We ran vdW-DF on NiPtV (P-6m2) and found that its density of states within about 0.2 eV of the Fermi level is 0.767 states/eV per atom and its mean Fermi velocity is 4.025 10⁵ m/s. We ran LDA on GeSi6C (R3m) (+1.6% [1-100] uniaxial strain) and found that its density of states within about 0.2 eV of the Fermi level is 0.037 states/eV per atom, its energy relative to the unstrained cell is 2.261 meV/atom and its uniaxial stress, positive in tension is 2.583 GPa. When NiCoRuW (Pmmm) (biaxial ε_∥ = +3%, (001) plane) is calculated with rev-vdW-DF2, the density of states within about 0.2 eV of the Fermi level is 0.867 states/eV per atom, the mean Fermi velocity is 2.529 10⁵ m/s, the spin polarisation near the Fermi level is -29.06 % and the largest spin moment on one atom is 0.526 μB. When PdPt3Zn4 (P4/mmm) (on the lattice of PdAu3Zn4) is calculated with WC, the density of states within about 0.2 eV of the Fermi level is 0.429 states/eV per atom. We ran GGA-PBEsol on rock salt LaO (Fm-3m) (biaxial ε_∥ = +1.5%, (001) plane) and found that its density of states within about 0.2 eV of the Fermi level is 0.512 states/eV per atom, its mean Fermi velocity is 6.904 10⁵ m/s, its Drude plasma energy (mean over directions) is 6.605 eV, its Drude plasma energy (in the basal plane) is 6.567 eV, its Drude plasma energy (along c) is 6.681 eV and its resistivity times mean free path, ρλ (mean over directions) is 8.664 10⁻¹⁶ Ω m². When V4NbTi (F-43m) is calculated with GGA-PBEsol, the density of states within about 0.2 eV of the Fermi level is 1.821 states/eV per atom, the shear modulus (Hill average) is 20.34 GPa, the Young's modulus (Hill average) is 58.80 GPa, the elastic constant C11 is 206.9 GPa, the elastic constant C12 is 165.3 GPa and the elastic constant C44 is 20.06 GPa. We ran optB88-vdW on CdI2-type TiTe2 (+3% [1-100]/[0001] shear strain) and found that its density of states within about 0.2 eV of the Fermi level is 0.496 states/eV per atom, its mean Fermi velocity is 3.536 10⁵ m/s, its energy relative to the unstrained cell is 1.051 meV/atom and its shear stress is 0.397 GPa. When MoTi3 (Immm) (in the unit cell of V3Mo) is calculated with GGA-PBEsol, the density of states within about 0.2 eV of the Fermi level is 1.268 states/eV per atom, the mean Fermi velocity is 3.263 10⁵ m/s, the Drude plasma energy (mean over directions) is 6.049 eV and the resistivity times mean free path, ρλ (mean over directions) is 5.515 10⁻¹⁶ Ω m².